Computed values

v2-sregTM run on CoZrScGe2 (#12), point defect Ti_Sc, 25% Ti doping finished: density of states within about 0.4 eV of the Fermi level = 0.621 states/eV per atom
hybrid DFT (HSE06) run on Al4GaAs2Sb3 (#1), point defect V_Sb^0 (next to 4 Al), 40-atom supercell, elemental reference states (remark: doubtful: it includes the strain energy of another functional's geometry) finished: formation energy = 3.71 eV
DFT (PBEsol) run on Bi2AgPt (#164) finished: volume = 23.8 Å³ per atom
hybrid DFT (HSE06) run on MoVF6 (#148) finished: lattice constant a = 5.315 Å, lattice constant c = 13.79 Å, density = 3.853 g/cm³, mean distance to the nearest neighbour = 1.954 Å, shortest distance between two atoms = 1.941 Å
r²SCAN-L run on Pd3W (#139) finished: calculated band gap = 0.00 eV
DFT-LDA run on PtY3Mg3Si2 (#189) finished: calculated band gap = 0.00 eV
SevenNet-0 (machine-learned potential) run on Ga2Pd4ScMg (#166), (10-10) surface plane, 5.1 Å thick finished: surface energy = 1.10 J/m²
hybrid DFT (HSE06) run on W6Ta5Hf (#71), (001) surface plane, 20.5 Å thick finished: work function = 5.02 eV
DFT-LDA run on LaNiGe2 (Pnma), (001) surface, 15.7 Å film finished: density of states within about 0.2 eV of the Fermi level = 0.548 states/eV per atom
hybrid DFT (HSE06) run on TiGeO4 (#12), (100) surface plane, 9.3 Å thick finished: electron affinity = 3.57 eV
DFT-LDA run on Al5ZnSc6 (#65) (remark: doubtful: it includes the strain energy of another functional's geometry) finished: formation energy = -0.49 eV per atom
r²SCAN+SOC run on MgZrPtAg (F-43m), (110) surface, 7.0 Å film (remark: doubtful: it includes the strain energy of another functional's geometry) finished: surface energy = 1.33 J/m²
rVV10 run on PtTaSe2Te2 (#164), point defect As_Se, 1 in every 8 substituted finished: density of states within about 0.4 eV of the Fermi level = 0.427 states/eV per atom
r²SCAN+rVV10 run on Sn2Pb2Se2STe (#38) finished: density = 7.179 g/cm³, mean distance to the nearest neighbour = 2.788 Å, lattice constant a = 8.687 Å, lattice constant b = 4.279 Å, lattice constant c = 12.06 Å, mean distance from S to its nearest neighbour = 2.745 Å
DFT (r2SCAN) run on RhCu3Ga3 (P63/m), (0001) surface, 4.1 Å film finished: mean distance to the nearest neighbour = 2.507 Å, distance between the film's outermost nuclei = 2.510 Å, shortest distance between two atoms = 2.505 Å
DFT (PBEsol) run on Zr2TeSe3 (#8) finished: formation energy = -1.15 eV per atom
HSE06+D3(BJ) run on Bi2STeCl2 (#156), point defect Br_Cl (site 1 of 2), 1 in every 8 substituted (remark: doubtful: it includes the strain energy of another functional's geometry) finished: substitution energy = 0.12 eV
hybrid DFT (HSE06) run on ZnLiRbO2 (#12), (100) surface plane, 14.3 Å thick finished: calculated band gap = 2.79 eV
DFT (PBEsol) run on Pt14VTa (#123), neutral vanadium-on-platinum antisite (site 5 of 5), 32-atom supercell, elemental reference states (remark: doubtful) finished: formation energy = -1.36 eV
r²SCAN+rVV10 run on Mo3WS6Te2 (#6), point defect V_Te^0 (next to 3 Mo), 24-atom host supercell finished: calculated gap between filled and empty levels = 0.148 eV
DFT (r2SCAN) run on AlPd7Ge2 (#139), point defect Cu_Ge, 1 in every 6 substituted finished: substitution energy = 1.46 eV
DFT (r2SCAN) run on InZr4Te8 (#166), point defect N_i^0, 26-atom host supercell finished: largest shift of a host atom = 0.705 Å
evGW@r²SCAN run on double perovskite barium indium tantalate, point defect Ca_Ba, 12.5% Ca doping finished: calculated widest gap near the Fermi level = 6.484 eV, calculated gap between filled and empty levels = 6.484 eV
DFT (PBEsol) run on FeNb2 (#140), (100) surface plane, 12.0 Å thick finished: surface energy = 2.87 J/m²